DFT results

Within PET-OMat-S (machine-learned potential), GaIn₂P₂Sb (space group Imm2) is found to have a shear modulus (Hill average) of 30.75 GPa, a Young's modulus (Hill average) of 77.38 GPa, a Poisson's ratio (Hill average) of 0.258, a Vickers hardness (empirical estimate) of 4.644 GPa, a longitudinal speed of sound in a polycrystal of 4.397 km/s and a transverse speed of sound in a polycrystal of 2.511 km/s. Within HSE, a 2D form of tin disulfide is found to have a calculated smallest direct gap of 2.040 eV. 2H-LiNbS₂ (space group P6₃/mmc) (uniaxial strain ∥ [112̄0]: -3.6%, transverse dimensions constant) was studied in CHGNet 0.3.0 (machine-learned potential) (remark: without LO-TO splitting), where its highest zone-center phonon frequency equals 377 cm⁻¹. A 2D form of Hf₂Se₈TaZr (uniaxially strained in-plane by +1%, normal to a shortest lattice vector, remaining dimensions unchanged) was studied in WC, where its work function equals 5.14 eV. Within GGA-PBEsol, HfNiGeSi (space group Pmn21) (+2.4% biaxial strain in the (010) plane, other dimensions held) is found to have a mean distance to the nearest neighbour of 2.471 Å, a shortest distance from Ni to its first shell of neighbours of 2.365 Å and a longest distance from Ni to its first shell of neighbours of 2.444 Å. AgAlO₈W₂ (space group P2/c) was studied in HSE06@PBE, where its calculated smallest direct gap equals 4.241 eV. NbS₄W (space group Cm) (under +3.6% shear between [001] and [010]) was studied in GFN1-xTB (tight binding), where its density of states within about 0.2 eV of the Fermi level equals 0.718 states/eV per atom, its energy relative to the unstrained cell equals 3.465 meV/atom and its shear stress equals 1.893 GPa. GaBN2 (space group P3m1) (-0.8% biaxial strain in the (0001) plane) was studied in DFT-LDA, where its calculated band gap equals 2.94 eV.